Simulation summary

The reaction O-H* + HfI4 → O-HfI3* + HI at a full inhibitor layer of (dimethylamino)trimethylsilane (bound by SiMe3(NMe2) + H* → SiC3H9* + C2H7N; 2.8 per nm²), less one molecule per cell, on amorphous SiO2 surface with an OH density of 4.1 nm⁻² (cell footprint 1.45 nm², gas pressure set to 10 Pa) was studied in transition-state theory on rev-vdW-DF2//r²SCAN+rVV10 (remark: not checked against measurements; one patch of a glass that a learned potential made; the slab has a lower form; with estimated vibrations), where its Arrhenius activation energy at 250 °C, relative to the adsorbed state equals 0.62 eV, its base-10 logarithm of the unimolecular rate constant from the adsorbed state in s⁻¹ at 250 °C equals 7.2, its lg(k_rev/s⁻¹), T = 250 °C equals 8.8 and its lg of the reactive collision probability at the surface at 250 °C equals -6.0.